r²SCAN run on CdTe (F-43m) at a substitutional In doping level of 2.3×10²⁰ cm⁻³ (Cd-site dopant fraction x = 1.56%), periodic doping with neutral atoms, cell held at the pristine r2SCAN+rVV10 size and shape (remark: the same calculation in HSE06 missed its lab check) finished: relative shift in the optical (conductivity) effective mass caused by the spin–orbit interaction (undoped host, rigid-band model, matched electron concentration) = 1 %